## VC (vanadium carbide) (space group Cmcm, No. 63), with the lattice vectors of VB
r2SCAN meta-GGA results
average DOS within approximately ±0.2 eV of the Fermi level: 0.774 states/eV per atom
mean Fermi velocity ⟨v$_F$⟩: 3.757 10⁵ m/s
isotropically averaged Drude plasma energy: 6.451 eV
mean ρ$_0$ × λ over crystal directions: 5.475 10⁻¹⁶ Ω m²

## As$_3$Ba$_2$Fe$_2$Rh$_2$Sb (space group C2, No. 5)
DFT (PBEsol) results
average DOS within approximately ±0.2 eV of the Fermi level: 0.596 states/eV per atom

## PdPtSr$_2$ (space group Fm$\bar{3}$m, No. 225), with the lattice vectors of Ca$_2$PtPd
OFR2 results
average DOS within approximately ±0.2 eV of the Fermi level: 0.139 states/eV per atom

## AlTa (space group P4/nmm, No. 129), with the lattice vectors of WAl
HSE06 hybrid DFT results
average DOS within approximately ±0.2 eV of the Fermi level: 0.557 states/eV per atom
mean Fermi velocity ⟨v$_F$⟩: 5.791 10⁵ m/s

## Cr$_2$F$_2$OSr$_2$Te$_2$ (space group I4/mmm, No. 139), pressure: 12 GPa
DFT (PBEsol) results
average DOS within approximately ±0.2 eV of the Fermi level: 0.430 states/eV per atom
spin polarization P close to the Fermi level: 26.50 %
maximum local spin moment: 1.714 μB

## CoLaNiP$_2$ (space group I$\bar{4}$m2, No. 119), biaxial ε$_∥$ = +1%, (001) plane
HSE12 results
remark: doubtful: it relaxed to a cell whose proportions differ from the given one's by over 8%
average DOS within approximately ±0.2 eV of the Fermi level: 0.300 states/eV per atom
spin polarization P close to the Fermi level: -1.39 %
maximum local spin moment: 1.872 μB
strain energy: 1.568 meV per atom
average in-plane stress (tensile positive): 1.543 GPa

## AgInSrZn$_2$ (space group Imm2, No. 44)
HSEsol results
average DOS within approximately ±0.2 eV of the Fermi level: 0.445 states/eV per atom

## TiV2TaC4 (space group Pmm2)
WC results
average DOS within approximately ±0.2 eV of the Fermi level: 0.428 states/eV per atom

## Zr2NbSb (space group Ama2)
HSE06 hybrid DFT results
average DOS within approximately ±0.2 eV of the Fermi level: 0.998 states/eV per atom

## Sc3ZnAl2 (space group P4/mmm), +3% biaxial strain in the (110) plane, other dimensions held
SCAN+rVV10 results
average DOS within approximately ±0.2 eV of the Fermi level: 0.533 states/eV per atom
strain energy: 16.50 meV per atom
average in-plane stress (tensile positive): 5.275 GPa

## AlLiMoOs (space group F$\bar{4}$3m, No. 216), biaxial ε$_∥$ = +2.4%, (001) plane
DFT-LDA results
average DOS within approximately ±0.2 eV of the Fermi level: 0.132 states/eV per atom
strain energy: 12.97 meV per atom
average in-plane stress (tensile positive): 6.449 GPa

## Ag$_2$AlSr (space group R$\bar{3}$m, No. 166)
HSE06 hybrid DFT results
average DOS within approximately ±0.2 eV of the Fermi level: 0.422 states/eV per atom
mean Fermi velocity ⟨v$_F$⟩: 8.208 10⁵ m/s

## CoNiS$_2$ (space group P$\bar{4}$m2, No. 115)
DFT-LDA results
remark: not the ground state
average DOS within approximately ±0.2 eV of the Fermi level: 1.267 states/eV per atom
mean Fermi velocity ⟨v$_F$⟩: 2.520 10⁵ m/s
spin polarization P close to the Fermi level: -4.93 %
maximum local spin moment: 0.403 μB

## HfNZr$_2$ (space group Immm, No. 71)
HSE06 hybrid DFT results
average DOS within approximately ±0.2 eV of the Fermi level: 0.373 states/eV per atom
mean Fermi velocity ⟨v$_F$⟩: 4.874 10⁵ m/s

## HfS$_2$Te$_2$Zr (space group P$\bar{3}$m1, No. 164)
r2SCAN+rVV10 results
average DOS within approximately ±0.2 eV of the Fermi level: 0.271 states/eV per atom

## AlHfInSc (space group I4/mmm, No. 139)
vdW-DF3-opt2 results
average DOS within approximately ±0.2 eV of the Fermi level: 0.950 states/eV per atom

## CoNi$_3$ (space group Pm$\bar{3}$m, No. 221), with the lattice vectors of Ni$_3$Sn
HISS results
remark: doubtful: the run may have ended in a false, metastable or unconverged electronic or spin state
average DOS within approximately ±0.2 eV of the Fermi level: 0.751 states/eV per atom
spin polarization P close to the Fermi level: -70.64 %
maximum local spin moment: 2.180 μB
experiment: unstrained CoNi3 (Fm-3m): ordered moment 1.9 μB (for Co, neutron diffraction)

## Ge$_2$Sn (space group I$\bar{4}$m2, No. 119)
HSE06 hybrid DFT results
average DOS within approximately ±0.2 eV of the Fermi level: 0.008 states/eV per atom

## FePb$_2$ (space group P4$_2$/mnm, No. 136)
HLE17 results
remark: not the ground state
average DOS within approximately ±0.2 eV of the Fermi level: 0.512 states/eV per atom
spin polarization P close to the Fermi level: -26.26 %
maximum local spin moment: 2.743 μB

## B$_4$TiY (space group Immm, No. 71)
DFT (PBEsol) results
average DOS within approximately ±0.2 eV of the Fermi level: 0.248 states/eV per atom
polycrystalline shear modulus in the Voigt-Reuss-Hill approximation: 202.5 GPa
VRH Young's modulus: 458.6 GPa
isotropically averaged Drude plasma energy: 4.840 eV
mean ρ$_0$ × λ over crystal directions: 12.73 10⁻¹⁶ Ω m²
polycrystalline Poisson's ratio ν (Hill average): 0.132

## In3NAs2 (space group P3m1), -2% biaxial strain in the (10-10) plane
HSE06 hybrid DFT results
average DOS within approximately ±0.2 eV of the Fermi level: 0.062 states/eV per atom
strain energy: 6.768 meV per atom
average in-plane stress (tensile positive): -2.362 GPa

## CaF2-type nickel disilicide, shear strain of +6.75% between the [110] and [001] directions
mBEEF results
average DOS within approximately ±0.2 eV of the Fermi level: 0.296 states/eV per atom
mean Fermi velocity ⟨v$_F$⟩: 6.283 10⁵ m/s
strain energy: 10.92 meV per atom
shear stress σ$_s$: 3.917 GPa

## B2 MnPd (space group Pm$\bar{3}$m, No. 221), +2.4% biaxial strain in (001), no Poisson relaxation
r2SCAN meta-GGA results
remark: not the ground state
average DOS within approximately ±0.2 eV of the Fermi level: 0.480 states/eV per atom
spin polarization P close to the Fermi level: -39.80 %
maximum local spin moment: 4.307 μB
average in-plane stress (tensile positive): 4.997 GPa
experiment: unstrained MnPd (CuAuI type, P4/mmm): ordered moment 4.4 μB (for Mn, 298 K, neutron diffraction)

## TaPtS3Se (space group P3m1)
DFT (PBEsol) results
average DOS within approximately ±0.2 eV of the Fermi level: 0.356 states/eV per atom

## B$_2$CuPt (space group I$\bar{4}$m2, No. 119), pressure: 4.5 GPa
r2SCAN-L results
average DOS within approximately ±0.2 eV of the Fermi level: 0.273 states/eV per atom
mean Fermi velocity ⟨v$_F$⟩: 7.660 10⁵ m/s

## BaCuPt (space group P$\bar{6}$m2, No. 187)
DFT (PBEsol) results
average DOS within approximately ±0.2 eV of the Fermi level: 0.401 states/eV per atom
mean Fermi velocity ⟨v$_F$⟩: 5.830 10⁵ m/s
isotropically averaged Drude plasma energy: 3.964 eV
ω$_p$ (basal plane): 4.455 eV
c-axis Drude plasma frequency: 2.731 eV
mean ρ$_0$ × λ over crystal directions: 19.03 10⁻¹⁶ Ω m²

## Co2NiAl (space group P4/mmm), at 12 GPa
HSE06 hybrid DFT results
average DOS within approximately ±0.2 eV of the Fermi level: 0.205 states/eV per atom
spin polarization P close to the Fermi level: -8.44 %
maximum local spin moment: 1.829 μB

## Sr2ZnIn3 (space group Cm)
TPSS results
average DOS within approximately ±0.2 eV of the Fermi level: 0.367 states/eV per atom

## AsIrLaO (space group P4/nmm, No. 129)
HISS+SOC results
average DOS within approximately ±0.2 eV of the Fermi level: 0.248 states/eV per atom

## γ-molybdenum monocarbide, biaxial ε$_∥$ = +2%, (10$\bar{1}$0) plane
sX-LDA results
average DOS within approximately ±0.2 eV of the Fermi level: 0.180 states/eV per atom
mean Fermi velocity ⟨v$_F$⟩: 6.083 10⁵ m/s

## Mn$_2$S$_6$Ti (space group P$\bar{3}$m1, No. 164)
rVV10 results
average DOS within approximately ±0.2 eV of the Fermi level: 0.271 states/eV per atom
spin polarization P close to the Fermi level: -31.17 %
polycrystalline shear modulus in the Voigt-Reuss-Hill approximation: 25.85 GPa
VRH Young's modulus: 63.93 GPa
elastic stiffness coefficient c$_{11}$: 135.3 GPa
elastic stiffness coefficient c$_{12}$: 29.68 GPa

## IrMgNiSc (space group F$\bar{4}$3m, No. 216)
DFT (PBEsol) results
average DOS within approximately ±0.2 eV of the Fermi level: 0.366 states/eV per atom
mean Fermi velocity ⟨v$_F$⟩: 4.228 10⁵ m/s
polycrystalline shear modulus in the Voigt-Reuss-Hill approximation: 49.38 GPa
VRH Young's modulus: 132.4 GPa
elastic stiffness coefficient c$_{11}$: 170.3 GPa
elastic stiffness coefficient c$_{12}$: 122.4 GPa